First-principles data

r²SCAN+rVV10 on rev-vdW-DF2 geometries run on bare anatase TiO2(101), ordered monolayer of the carboxylic acid C19H38O2 (R-COOH → RCOO* + H*, R = octadecyl, H* on a surface anion) (remark: this kind of calculation missed its lab check) finished: surface density that minimises the energy per adsorbed molecule (2.58, 3.45 and 5.17 compared) = 3.45 molecules/nm²
BEEF-vdW on rev-vdW-DF2 geometries run on Rh(111) (clean surface), ordered monolayer of the thiol C4H10S (R-SH → RS* + ½ H2, R = butyl) (remark: this kind of calculation missed its lab check) finished: surface density that minimises the energy per adsorbed molecule (4.02, 4.6 and 5.36 compared) = 4.02 molecules/nm²
r²SCAN+rVV10 on rev-vdW-DF2 geometries run on bare α-Al2O3(0001), ordered monolayer of the sulfonic acid C18H38O3S (R-SO3H → RSO3* + H*, R = octadecyl, H* on a surface anion) (remark: this kind of calculation missed its lab check) finished: surface density that minimises the energy per adsorbed molecule (2.56, 3.41 and 5.11 compared) = 3.41 molecules/nm²
rev-vdW-DF2 run on bare Cu(111), ordered monolayer of the sulfonic acid C12H26O3S (R-SO3H → RSO3* + ½ H2, R = dodecyl) (remark: this kind of calculation missed its lab check) finished: surface density that minimises the energy per adsorbed molecule (3.64, 4.55 and 5.21 compared) = 4.55 molecules/nm²
rev-vdW-DF2 run on bare monoclinic WO3(001), ordered monolayer of the sulfonic acid C12H26O3S (R-SO3H → RSO3* + H*, R = dodecyl, H* on a surface anion) (remark: this kind of calculation missed its lab check; at one density or more, protons moved, so the layer isn't quite the equation's product) finished: grafting density σ with the lower energy per molecule (tested at 1.84 and 3.69) = 3.69 molecules/nm²
r²SCAN+rVV10 on rev-vdW-DF2 geometries run on clean monoclinic HfO2(-111), ordered monolayer of the amine C4H11N (R-NH2 → RNH2*, R = butyl) (remark: this kind of calculation missed its lab check) finished: grafting density σ with the lower energy per molecule (tested at 2.29 and 4.58) = 2.29 molecules/nm²
r²SCAN+rVV10 on rev-vdW-DF2 geometries run on bare monoclinic ZrO2(-111), ordered monolayer of the thiol C11H24S (R-SH → RS* + H*, R = undecyl, H* on a surface anion) (remark: this kind of calculation missed its lab check; at one density or more, protons moved, so the layer isn't quite the equation's product) finished: grafting density σ with the lower energy per molecule (tested at 2.25 and 4.51) = 2.25 molecules/nm²
optB88-vdW on rev-vdW-DF2 geometries run on Mo(110) (clean surface), ordered monolayer of the thiol C18H38S (R-SH → RS* + ½ H2, R = octadecyl) (remark: this kind of calculation missed its lab check) finished: surface density that minimises the energy per adsorbed molecule (3.58, 4.09 and 4.77 compared) = 3.58 molecules/nm²
BEEF-vdW on rev-vdW-DF2 geometries run on Co(0001) (clean surface), ordered monolayer of the phosphonic acid C11H25O3P (R-PO(OH)2 → RPO3H* + ½ H2, R = undecyl) (remark: this kind of calculation missed its lab check) finished: surface density that minimises the energy per adsorbed molecule (3.17, 3.81 and 4.76 compared) = 4.76 molecules/nm²
r²SCAN+rVV10 on rev-vdW-DF2 geometries run on bare Au(111), ordered monolayer of the carboxylic acid C5H10O2 (R-COOH → RCOO* + ½ H2, R = butyl) (remark: this kind of calculation missed its lab check; without the herringbone reconstruction) finished: surface density that minimises the energy per adsorbed molecule (3.92, 4.58 and 5.49 compared) = 5.49 molecules/nm²
r²SCAN+rVV10 on rev-vdW-DF2 geometries run on uncoated Cu2O(111) substrate, ordered monolayer of the thiol C11H24S (R-SH → RS* + H*, R = undecyl, H* on a surface anion) (remark: this kind of calculation missed its lab check; a non-stoichiometric surface may be more stable; at one density or more, the molecules pull a cation off the surface, and may etch it; at one density or more, includes a rearrangement of the surface) finished: grafting density σ with the lower energy per molecule (tested at 3.23 and 4.84) = 3.23 molecules/nm²
BEEF-vdW on rev-vdW-DF2 geometries run on W(110) (clean surface), ordered monolayer of the phosphonic acid C6H7O3P (R-PO(OH)2 → RPO3* + H2, R = phenyl) (remark: this kind of calculation missed its lab check) finished: surface density that minimises the energy per adsorbed molecule (3.54, 4.04 and 4.72 compared) = 4.04 molecules/nm²